First-principles data

hybrid DFT (HSE06) gives hexagonal Pd₂Ge (space group P6̄2m, hexagonal) a N(E) within ~0.2 eV of E_F of 0.163 states/eV per atom.
DFT (r2SCAN) gives CuAlCo₅ (space group I4mm, tetragonal) (-0.8% biaxial strain in the (001) plane) a N(E) within ~0.2 eV of E_F of 0.612 states/eV per atom, a spin polarization near the Fermi level of -55.19 % and a maximum spin magnetic moment on a single atom of 1.897 μ_B.
DFT (r2SCAN) gives CoYLa (space group Immm, orthorhombic) a N(E) within ~0.2 eV of E_F of 0.850 states/eV per atom.
DFT (PBEsol) gives Zr3TaSn2 (space group P-3m1) a N(E) within ~0.2 eV of E_F of 0.631 states/eV per atom, a G_VRH of 39.69 GPa, an E_VRH of 108.0 GPa, an elastic stiffness coefficient c11 of 196.8 GPa, an elastic stiffness coefficient c12 of 111.3 GPa and an elastic stiffness coefficient c13 of 81.12 GPa.
DFT-LDA predicts that CoIr₂Fe (space group Pmmn, orthorhombic) has a N(E) within ~0.2 eV of E_F of 1.347 states/eV per atom, a spin polarization near the Fermi level of 25.38 % and a maximum spin magnetic moment on a single atom of 1.739 μ_B.
BLYP gives V₆NO (space group R3̄, rhombohedral) a N(E) within ~0.2 eV of E_F of 0.875 states/eV per atom.
DFT (r2SCAN) predicts that Mo₅NbTi (space group Fmm2, orthorhombic) (+1% uniaxial strain along [010]) has a N(E) within ~0.2 eV of E_F of 0.794 states/eV per atom, an energy relative to the unstrained structure of 1.085 meV per atom and an axial stress under uniaxial loading (tensile positive) of 2.364 GPa.
hybrid DFT (HSE06) predicts that Rh4NiCu5 (space group P3m1) (+0.5% biaxial strain in the (0001) plane) has a N(E) within ~0.2 eV of E_F of 0.413 states/eV per atom, a spin polarization near the Fermi level of -10.34 % and a maximum spin magnetic moment on a single atom of 1.192 μ_B.
MGGAC predicts that WMnP₂ (space group P6₃/mmc, hexagonal) has a N(E) within ~0.2 eV of E_F of 0.389 states/eV per atom and a maximum spin magnetic moment on a single atom of 2.504 μ_B.
DFT (r2SCAN) gives body-centered cubic niobium a N(E) within ~0.2 eV of E_F of 1.477 states/eV per atom and a Fermi velocity averaged over the Fermi surface of 5.775 10⁵ m/s.
hybrid DFT (HSE06) gives CsCl-type AlIr (+1.5% uniaxial strain along [001], other dimensions held) (remark: doubtful: the average over energy may be far from the value at the Fermi level itself, and can even change the other way) a N(E) within ~0.2 eV of E_F of 0.176 states/eV per atom.
r²SCAN+rVV10 gives Pt₅Au (space group C2/m, monoclinic) (at 16 GPa) a N(E) within ~0.2 eV of E_F of 1.315 states/eV per atom.
WC gives Fe₃Mn (space group P2/m, monoclinic) a N(E) within ~0.2 eV of E_F of 1.080 states/eV per atom, a Fermi velocity averaged over the Fermi surface of 2.806 10⁵ m/s, a spin polarization near the Fermi level of 42.10 % and a maximum spin magnetic moment on a single atom of 2.098 μ_B.
AM05 gives Al₂TeS (space group P4/mmm, tetragonal) a N(E) within ~0.2 eV of E_F of 0.346 states/eV per atom and a Fermi velocity averaged over the Fermi surface of 8.563 10⁵ m/s.
DFT (PBEsol) predicts that PdSrP (space group P6₃/mmc, hexagonal) has a N(E) within ~0.2 eV of E_F of 0.590 states/eV per atom, a G_VRH of 36.71 GPa, an E_VRH of 96.01 GPa, an elastic stiffness coefficient c11 of 164.4 GPa, an elastic stiffness coefficient c12 of 95.13 GPa and an elastic stiffness coefficient c13 of 41.05 GPa.
DFT-LDA predicts that CoFeCrYC (space group Pmmm, orthorhombic) (-1.5% biaxial strain in the (001) plane) has a N(E) within ~0.2 eV of E_F of 0.918 states/eV per atom, a spin polarization near the Fermi level of -8.99 %, a maximum spin magnetic moment on a single atom of 0.984 μ_B, an energy relative to the unstrained structure of 6.938 meV per atom and a direction-averaged in-plane stress σ_ip (positive for tension) of -6.854 GPa.
DFT (r2SCAN) gives In₃B₂As₂Sb₃ (space group Cm, monoclinic) a N(E) within ~0.2 eV of E_F of 0.082 states/eV per atom.
PBEsol+SOC predicts that CuV₇ (space group Im3̄m, cubic) has a N(E) within ~0.2 eV of E_F of 1.328 states/eV per atom.
LDA (VWN) gives Nb4W2Mo3 (space group P-3m1) (remark: doubtful) a N(E) within ~0.2 eV of E_F of 0.570 states/eV per atom.
BLYP gives anti-NiAs-type niobium nitride (+3.38% shear strain between [0001] and [1-100]) a N(E) within ~0.2 eV of E_F of 0.223 states/eV per atom, a Fermi velocity averaged over the Fermi surface of 4.096 10⁵ m/s, an energy relative to the unstrained structure of 6.681 meV per atom and a σ_shear of 5.691 GPa.
DFT (r2SCAN) gives GaNi₂Ti (space group P4/mmm, tetragonal) (on the lattice of TiNi2Al) a N(E) within ~0.2 eV of E_F of 0.736 states/eV per atom and a Fermi velocity averaged over the Fermi surface of 3.462 10⁵ m/s.
DFT-LDA predicts that Nb₉Ta (space group P4/mmm, tetragonal) (remark: doubtful: the k-mesh, or the interpolation on it, may be too coarse) has a N(E) within ~0.2 eV of E_F of 1.586 states/eV per atom.
TM predicts that Sn₃Mg₄ (space group Immm, orthorhombic) has a N(E) within ~0.2 eV of E_F of 0.409 states/eV per atom.
hybrid DFT (HSE06) gives NbVRh6 (space group P-6m2) (on the lattice of NbVNi6) a N(E) within ~0.2 eV of E_F of 0.367 states/eV per atom.